DFT results

compound  symmetry  case  theory  result
La2SnPo  P6_3/mmc  non-spin-polarized  r2SCAN meta-GGA  V/N 37.4 Å³/atom
RbIrPbH6  P3m1  -  r2SCAN meta-GGA  V/N 14.3 Å³/atom
Y3V2N6  I4/mmm  -  phonons alone in r2SCAN, at 300 K  mean free path of conduction electrons at 300 K with the r2SCAN meta-GGA 4.9 nm
PbHgO3  R3c  -  r2SCAN meta-GGA  visible light transmission (VLT) at 200 nm film thickness 5 %; optical reflectivity at a wavelength of 633 nm 21 %; Q_LSP (−ε′/ε″) at 633 nm 0.00; variation of reflectance R with polarisation at 633 nm 3 points
InSnSeCl  Cmcm  -  vdW-DF3-opt2  D_calc 5.17 g/cc; energy relative to the most stable decomposition products 24 meV atom⁻¹
Cs2CaF4  I4/mmm  -  HSE06 hybrid DFT  theoretical E_g 8.30 eV
LiScB2C2  P-6m2  -  phonons alone in PBEsol, at 300 K  300 K mean free path of conduction electrons 16.8 nm
Nb4SnB2S  P-6m2  -  r2SCAN meta-GGA  net magnetic moment μ 0.00 μB per atom